Calculated properties

a-Ga0.7Al0.3O1.5/gallium nitride interface / dielectric-dependent PBE0 (remark: a learned potential made the glass) / calculated electronic band gap of the insulating layer: 5.378 eV
a-Be2In2O5/gallium nitride interface / dielectric-dependent PBE0 (remark: a learned potential made the glass) / calculated electronic band gap of the insulating layer: 3.913 eV
amorphous Nd0.8Hf0.2O1.16N0.29 on Ge / dielectric-dependent PBE0 (remark: a learned potential made the glass; this method failed its lab check; 4f levels left out) / calculated electronic band gap of the insulating layer: 3.749 eV
a-Sr0.6Sm0.4O1.2/gallium nitride interface / dielectric-dependent PBE0 (remark: a learned potential made the glass; 4f levels left out) / calculated electronic band gap of the insulating layer: 4.630 eV
a-Sc0.6Ga0.4O1.5/gallium nitride interface / dielectric-dependent PBE0 (remark: a learned potential made the glass) / calculated electronic band gap of the insulating layer: 5.429 eV
a-HfO1.22N0.52/4H-SiC interface / dielectric-dependent PBE0 (remark: a learned potential made the glass) / calculated electronic band gap of the insulating layer: 4.310 eV
a-Al0.6Dy0.4O1.5/gallium nitride interface / dielectric-dependent PBE0 (remark: a learned potential made the glass; 4f levels left out) / calculated electronic band gap of the insulating layer: 6.526 eV
a-Hf0.6P0.4O2.2/silicon interface / dielectric-dependent PBE0 (remark: a learned potential made the glass; this method failed its lab check) / calculated electronic band gap of the insulating layer: 7.571 eV
a-Ti0.8Nb0.2O2.1/gallium nitride interface / dielectric-dependent PBE0 (remark: a learned potential made the glass) / calculated electronic band gap of the insulating layer: 4.672 eV
a-Ta0.6La0.4O2.1/Si3Ge interface / dielectric-dependent PBE0 (remark: a learned potential made the glass; this method failed its lab check) / calculated electronic band gap of the insulating layer: 5.866 eV
amorphous Sc0.8Zr0.2O1.6 on GaN / dielectric-dependent PBE0 (remark: a learned potential made the glass) / calculated electronic band gap of the insulating layer: 5.748 eV
a-Sc0.8Hf0.2O1.6/4H-SiC interface / dielectric-dependent PBE0 (remark: a learned potential made the glass) / calculated electronic band gap of the insulating layer: 5.974 eV
amorphous Nd0.6Ca0.4O1.3 on monolayer MoS2 / dielectric-dependent PBE0 (remark: a learned potential made the glass; this method failed its lab check; 4f levels left out) / calculated electronic band gap of the insulating layer: 4.895 eV
amorphous Sc0.7Al0.3O1.5 on GaN / dielectric-dependent PBE0 (remark: a learned potential made the glass) / calculated electronic band gap of the insulating layer: 6.297 eV
amorphous Ta0.7Lu0.3O2.2 on 4H-SiC / dielectric-dependent PBE0 (remark: a learned potential made the glass) / calculated electronic band gap of the insulating layer: 5.658 eV
a-La0.5Ta0.5O1.22N0.52/3C-SiC interface / dielectric-dependent PBE0 (remark: a learned potential made the glass; this method failed its lab check) / calculated electronic band gap of the insulating layer: 4.245 eV
a-Ga0.7Zr0.3O1.65/4H-SiC interface / dielectric-dependent PBE0 (remark: a learned potential made the glass) / calculated electronic band gap of the insulating layer: 5.302 eV
a-Al0.8Hf0.2O1.6/1L tungsten diselenide interface / dielectric-dependent PBE0 (remark: a learned potential made the glass; this method failed its lab check) / calculated electronic band gap of the insulating layer: 7.077 eV
amorphous Hf0.6Y0.4O1.8 on 4H-SiC / dielectric-dependent PBE0 (remark: a learned potential made the glass) / calculated electronic band gap of the insulating layer: 6.222 eV
a-La0.9Ti0.1O0.94N0.4/4H-SiC interface / dielectric-dependent PBE0 (remark: a learned potential made the glass) / calculated electronic band gap of the insulating layer: 3.196 eV
a-Sc0.5Y0.5O1.09N0.27/gallium nitride interface / dielectric-dependent PBE0 (remark: a learned potential made the glass) / calculated electronic band gap of the insulating layer: 4.120 eV
a-Si0.9Mg0.1O1.9/indium antimonide interface / dielectric-dependent PBE0 (remark: a learned potential made the glass; this method failed its lab check) / calculated electronic band gap of the insulating layer: 8.869 eV
a-Be0.7La0.3O1.15/gallium nitride interface / dielectric-dependent PBE0 (remark: a learned potential made the glass) / calculated electronic band gap of the insulating layer: 6.578 eV
a-Zr0.9Hf0.1O2/4H-SiC interface / dielectric-dependent PBE0 (remark: a learned potential made the glass) / calculated electronic band gap of the insulating layer: 5.576 eV
a-Al0.9La0.1O1.5/Ge7Sn interface / dielectric-dependent PBE0 (remark: a learned potential made the glass; this method failed its lab check) / calculated electronic band gap of the insulating layer: 7.064 eV
a-Mg0.7Si0.3O0.95N0.24/InAlAs2 interface / dielectric-dependent PBE0 (remark: a learned potential made the glass; this method failed its lab check) / calculated electronic band gap of the insulating layer: 5.379 eV
a-Sr0.8Ti0.2O1.2/gallium nitride interface / dielectric-dependent PBE0 (remark: a learned potential made the glass) / calculated electronic band gap of the insulating layer: 5.032 eV
a-Ti0.8Y0.2O1.9/InGaP2 interface / dielectric-dependent PBE0 (remark: a learned potential made the glass; this method failed its lab check) / calculated electronic band gap of the insulating layer: 4.924 eV
a-Al0.6Ge0.4O1.7/gallium nitride interface / dielectric-dependent PBE0 (remark: a learned potential made the glass) / calculated electronic band gap of the insulating layer: 6.772 eV
a-Y0.9Al0.1O1.29N0.14/4H-SiC interface / dielectric-dependent PBE0 (remark: a learned potential made the glass) / calculated electronic band gap of the insulating layer: 4.373 eV
a-Al0.6Nd0.4O1.09N0.27/gallium nitride interface / dielectric-dependent PBE0 (remark: a learned potential made the glass; 4f levels left out) / calculated electronic band gap of the insulating layer: 4.758 eV
amorphous Sc0.9Si0.1O1.55 on SiGe3 / dielectric-dependent PBE0 (remark: a learned potential made the glass; this method failed its lab check) / calculated electronic band gap of the insulating layer: 6.165 eV